First-principles data

Mg4Co3PtSb4 (P-43m); PET-OMat-S (machine-learned potential); ΔHf: -0.31 eV per atom
Mg3CdO4 (P-6m2); GGA-PBEsol; ΔHf: -2.25 eV per atom
BaLa2HfO6 (R3); SevenNet-0 (machine-learned potential); ΔHf: -3.35 eV per atom
CaSr2As2 (P-3m1); GGA-PBEsol; ΔHf: -1.09 eV per atom
Na2CdTiO4 (I-4); r²SCAN; ΔHf: -2.26 eV per atom
LaZrSi3 (P63/mmc); PET-OMAD-S (machine-learned potential); ΔHf: -0.68 eV per atom
BaGeF6 (Fm-3m); r²SCAN; ΔHf: -3.29 eV per atom
Ti3Cu (Pm-3n); PET-OMAD-S (machine-learned potential); ΔHf: -0.04 eV per atom
Ga2AlP2As (I-4m2); WC; ΔHf: -0.43 eV per atom
In4SnO8 (C2/m); PBEsol+D3(BJ) (remark: doubtful: it includes the strain energy of another functional's geometry); ΔHf: -1.65 eV per atom
KNaNb2O6 (R3m); RPA@r2SCAN; ΔHf: -2.67 eV per atom
MgSiPSb (I212121); MACE-MPA-0+D3(BJ) (machine-learned potential); ΔHf: -0.16 eV per atom
Ti2TaVGe2 (P-4m2); LDA; ΔHf: -0.58 eV per atom
BaSr3N4Cl2 (P1); HSE06; ΔHf: -1.17 eV per atom
Nb2WAl3 (R-3m); r2SCAN+SOC; ΔHf: -0.24 eV per atom
Hf2NS (P6_3/mmc); SevenNet-0 (machine-learned potential); ΔHf: -1.61 eV per atom
NaBaSrO6I (R3); GGA-PBEsol; ΔHf: -1.75 eV per atom
ZrGa (P4/mmm); RPA@r2SCAN; ΔHf: -0.56 eV per atom
MnCo2Pd (P4mm); AM05; ΔHf: 0.07 eV per atom
PbCd5Te2S4 (P1); LDA (remark: doubtful: it includes the strain energy of another functional's geometry); ΔHf: -0.49 eV per atom
Ag3NbSe2Te2 (Cmm2); optB88-vdW (remark: doubtful: it includes the strain energy of another functional's geometry); ΔHf: -0.28 eV per atom
CsRbK2ZnP2 (R3m); HSE06; ΔHf: -0.42 eV per atom
CdAg2I4 (I-42m); LDA (remark: doubtful: it includes the strain energy of another functional's geometry); ΔHf: -0.57 eV per atom
WMo2Al (Ama2); PET-MAD-S 1.6 (machine-learned potential); ΔHf: -0.18 eV per atom
Ag2HfSe3 (Imm2); MACE-MPA-0 (machine-learned potential); ΔHf: -0.58 eV per atom
Sc2C (R-3m); r²SCAN; ΔHf: -0.63 eV per atom
Pb5S4Te (R-3m); HSE06; ΔHf: -0.54 eV per atom
Sc2TaNbGe2 (P-4m2); GGA-PBEsol; ΔHf: -0.67 eV per atom
Au2CuAgIn8 (I4/mmm); GGA-PBEsol; ΔHf: -0.14 eV per atom
IrBiP (P2_1/c); r²SCAN; ΔHf: -0.44 eV per atom
LiCaAs (P4/nmm); SevenNet-l3i5 (machine-learned potential) (remark: doubtful: it relaxed to a cell whose proportions differ from the given one's by over 8%); ΔHf: -0.72 eV per atom
Lu3GeSe2 (Immm); optB86b-vdW (remark: doubtful: it includes the strain energy of another functional's geometry); ΔHf: -1.48 eV per atom